Simulation summary

- ZrSnO₄ (space group #15), at a temperature of 300 K: r2SCAN median heat-carrier MFP 26 nm, median phonon group velocity (heat-carrying modes) 3.5 km s⁻¹, median lifetime of the phonons responsible for heat conduction 7.2 ps
- Ba₄NiSbO₈ (space group #65), at a temperature of 300 K: r²SCAN+U median heat-carrier MFP 39 nm, median phonon group velocity (heat-carrying modes) 2.6 km s⁻¹, median lifetime of the phonons responsible for heat conduction 13 ps
- ZnCoSi₂O₆ (space group #15), at a temperature of 600 K: r²SCAN+U median heat-carrier MFP 12 nm, median phonon group velocity (heat-carrying modes) 3.3 km s⁻¹, median lifetime of the phonons responsible for heat conduction 3.2 ps
- PdTiTeO6 (space group P-31c), at 300 K: r2SCAN median heat-carrier MFP 49 nm, median phonon group velocity (heat-carrying modes) 2.9 km s⁻¹, median lifetime of the phonons responsible for heat conduction 16 ps
- Ba4In2Te2Se5 (space group P4/mbm), at 600 K: r²SCAN+rVV10 median heat-carrier MFP 9.5 nm, median phonon group velocity (heat-carrying modes) 1.7 km s⁻¹, median lifetime of the phonons responsible for heat conduction 5.6 ps
- Mo3Te4 (space group R-3), at 300 K: r2SCAN median heat-carrier MFP 110 nm, median phonon group velocity (heat-carrying modes) 2.2 km s⁻¹, median lifetime of the phonons responsible for heat conduction 51 ps
- RhSbSe₄ (space group #12), at a temperature of 300 K: r²SCAN+rVV10 median heat-carrier MFP 79 nm, median phonon group velocity (heat-carrying modes) 2.6 km s⁻¹, median lifetime of the phonons responsible for heat conduction 27 ps
- Bi2Ge3Te6 (space group R3m), at 300 K: r²SCAN+rVV10 median heat-carrier MFP 10 nm, median phonon group velocity (heat-carrying modes) 1.1 km s⁻¹, median lifetime of the phonons responsible for heat conduction 8.9 ps